Calculated properties

According to GGA-PBE, Ta2Se8I (I422) has a volume of 28.3 Å³ per atom. At the Stillinger-Weber (force field) level, ordered HgS0.625Se0.375 (P3m1) shows a volume of 26.2 Å³ per atom.